Simulation summary

Task: estimate the r²SCAN+rVV10 result for triclinic C14H14Cl2CuN2O2 (space group P-1, No. 2).
Answer: energy above the convex hull 233 meV/atom, cohesive energy (E_coh) 4.86 eV per atom and density ρ 1.75 g/cc

Q: What does r²SCAN shifted to the HSE06 gap give for orthorhombic RuCuF7 (space group Imma, No. 74)?
A: The threshold energy for direct absorption of 1 per micrometer is 3.07 eV, the calculated absorption onset relative to the band gap is 0.01 eV, the threshold energy for direct absorption of 10 per micrometer is 3.08 eV, the linear absorption coefficient (direct transitions, 589 nm) is 0.00 per μm and the theoretical maximum power conversion efficiency of a 0.5 μm thick solar cell from direct absorption is 3.5 %.

Q: What does r²SCAN + SOC give for tetragonal TaPaK2O6 (space group P4mm, No. 99)?
A: The spin splitting ΔEVB is 110 meV, the valence-band spin-splitting coefficient α is 0.55 eV Å and the magnitude of the conduction-band spin splitting is 19 meV.

Task: estimate the DFT (r2SCAN) result for CaLaAu4Zn2 (space group P4/mmm).
Answer: R at λ = 450 nm 62 %, R at λ = 550 nm 73 %, R at λ = 633 nm 76 % and R at λ = 650 nm 77 %